1. Ge DB backed by three Ge atoms near the Ge(001)/GeO2 interface, 0.9 Å into the Ge from interface 1, total charge 0, reaction: Ge-H + H′2 → Ge-H′ + HH′: r2SCAN+rVV10 (remark: one path at one site in one model; not checked against measurements) initial-state energy relative to the isolated neutral passivated site and gas-phase H2 0.03 eV, energy of the transition state with respect to a lone neutral passivated site and a free H2 molecule 2.90 eV, final-state energy relative to the isolated neutral passivated site and gas-phase H2 0.01 eV
2. silicon–selenium neutral-atom pair in isolation, lowest state found, a positive value means Se is the positive end of the dipole: scalar-relativistic r2SCAN dipole moment at a separation of 0.2 Å -0.23 D, dipole moment at a separation of 0.25 Å -0.25 D, dipole moment at a separation of 0.3 Å -1.11 D, dipole moment at a separation of 0.35 Å -0.84 D, dipole moment at a separation of 0.4 Å -1.15 D, dipole moment at a separation of 0.45 Å -1.06 D